Simulation summary

- B at the Σ5 (310)[001] symmetric tilt grain boundary in fcc Ir, one solute atom per 0.94 nm²: PBEsol (remark: the same calculation in r2SCAN missed its lab check) segregation energy from an interstitial site in bulk Ir (negative if bound) (most stable site) -1.95 eV
- N at the Ir/TaN coincidence phase boundary, (111) plane of Ir against the Ta-terminated (0001) plane of WC-type TaN, one solute atom per 1.02 nm², matched at 16:13 surface cells, rotated by 13.9°, TaN strained by 2.7% and 2.7%: PBEsol (remark: not checked against measurements; an idealized interface, with no sites tried inside the TaN) segregation energy from an interstitial site in bulk Ir (negative if bound) (most stable site) -3.08 eV
- boron at the coincidence-lattice interface of iridium (111) with the oxygen-terminated (0001) face of α-quartz SiO2, one solute atom per 0.83 nm², matched at 13:4 surface cells, rotated by 13.9°, SiO2 strained by -0.4% and -0.4%: r²SCAN (remark: not checked against measurements; an idealized interface, with no sites tried inside the SiO2; the partner has distorted; a lower, rearranged form isn't counted) segregation energy from an interstitial site in bulk Ir (negative if bound) (most stable site) -3.36 eV
- B at the coherent Ir(111)/Ru(0001) interface, one solute atom per 0.77 nm², matched at 1:1 surface cells, rotated by 0°, Ru strained by 0.5% and 0.5%: r²SCAN (remark: not checked against measurements; an idealized interface, with no sites tried inside the Ru) segregation energy from an interstitial site in bulk Ir (negative if bound) (most stable site) -0.23 eV
- N at the Ir(111)/bcc Ta(110) coincidence interface, one solute atom per 0.77 nm², matched at 6:5 surface cells, rotated by 19.5°, Ta strained by 0.8% and -1.3%: RPBE (remark: not checked against measurements; an idealized interface, with no sites tried inside the Ta) segregation energy from an interstitial site in bulk Ir (negative if bound) (most stable site) -4.57 eV
- hydrogen at the coincidence-lattice interface of iridium (111) with the nitrogen-terminated (111) face of TiN, one solute atom per 1.02 nm², matched at 16:13 surface cells, rotated by 13.9°, TiN strained by 0.8% and 0.8%: r²SCAN (remark: not checked against measurements; an idealized interface, with no sites tried inside the TiN) segregation energy from an interstitial site in bulk Ir (negative if bound) (most stable site) -1.16 eV
- N at the coincidence heterointerface of Ir(111) on Si-terminated 3C-SiC(111), most stable interstitial site, one solute atom per 0.77 nm², matched at 4:3 surface cells, rotated by 30°, SiC strained by 1.9% and 1.9%: r²SCAN (remark: not checked against measurements; an idealized interface, with no sites tried inside the SiC) segregation energy from an interstitial site in bulk Ir (negative if bound) -1.79 eV
- C at the Ir(111)/bilayer graphene coincidence interface, one solute atom per 0.83 nm², matched at 13:16 surface cells, rotated by 13.9°, graphene strained by -0.5% and -0.5%: r2SCAN+rVV10 (remark: not checked against measurements; an idealized interface, with no sites tried inside the graphene) segregation energy from an interstitial site in bulk Ir (negative if bound) (most stable site) -2.26 eV
- C segregated to the coincidence interface between Ir(111) and Ti(0001), one solute atom per 1.02 nm², matched at 16:13 surface cells, rotated by 13.9°, Ti strained by 2.7% and 2.7%: RPBE (remark: not checked against measurements; an idealized interface, with no sites tried inside the Ti; the interface's composition is only metastable; a lower structure may exist) segregation energy from an interstitial site in bulk Ir (negative if bound) (most stable site) -2.08 eV